With one-shot HSE06 on r2SCAN+rVV10 orbitals and geometries, we obtain for a slab model of the orthorhombic Pca21 Hf₀.₅Zr₀.₅O₂ (101) surface (free-standing, 8 cation layers) (polarized along c, alternating planes of hafnium and zirconium, F⁻ attached to the positive face and fluorine substituted for oxygen on the negative face, 1 of each per 37 Å²) (remark: not checked against measurements; the bare film is only metastable) a reaction energy ΔEr of the bare film with HF, releasing H₂O, per pair of charges placed on the faces (negative if exothermic) of -3.841 eV and an ionisation potential shift relative to the clean slab (measured from the bulk valence band maximum, averaged over the two faces) of 0.62 eV. With PBEsol on r2SCAN+rVV10 geometries, we obtain for a slab model of the orthorhombic Pca21 ZrO₂ (011) surface (free-standing, 8 cation layers) (polar axis ∥ c, O→N substitution on the (+) face and H⁺ added on the (−) face, 1 each per cell (38 Å²)) (remark: not checked against measurements; the bare film is only metastable) a reaction energy ΔEr of the bare film with NH₃, releasing H₂O, per pair of charges placed on the faces (negative if exothermic) of 0.413 eV.